Crystal  Space group  Case  Method  Harmonic wavenumber (64-site cell, one k-point) [cm-1]
diamond cubic Si  Fd-3m  Sb on Si's site next to interstitial O, charge +1, C1 but nearly Cs symmetry, local vibrational mode: the highest of 2, an asymmetric Si-O-Si stretch  HSE06 at r2SCAN's lattice  1165